1. MgBaRb2Sb2 (space group #115): AK13 CBM effective mass 0.39 m₀
2. PbYO2Cl (space group #107): MVS CBM effective mass 0.58 m₀
3. Zn4PbS3Se2 (space group #12): r²SCAN CBM effective mass 0.19 m₀
4. AuRb2I (space group #63): r²SCAN+SOC CBM effective mass 0.65 m₀
5. Zn3CdS3Se (space group #156): r²SCAN CBM effective mass 0.17 m₀
6. Ca4H5F3 (space group #215): r²SCAN CBM effective mass 1.35 m₀
7. LuLiSi2O6 (space group #148): OFR2 CBM effective mass 0.57 m₀
8. lithium niobate-type TiMgO3: rSCAN (remark: doubtful) CBM effective mass 1.85 m₀
9. CaBaPBr (space group #166): r²SCAN CBM effective mass 0.72 m₀
10. BaLaKF6 (space group #143): r²SCAN (remark: doubtful) CBM effective mass 4.28 m₀
11. BaNaAs (space group #216): MS2 CBM effective mass 0.23 m₀
12. Li2CdSiSe2Te2 (space group Fmm2): MGGAC CBM effective mass 0.31 m₀
13. BiCu2LaO2S2 (space group #99): HSE06 CBM effective mass 0.27 m₀
14. antiperovskite Mg3NBi: LDA CBM effective mass 0.18 m₀
15. WVO5 (space group #85): rVV10 CBM effective mass 1.28 m₀
16. RbLi2YCl6 (space group R-3): PBEsol (remark: doubtful) CBM effective mass 2.00 m₀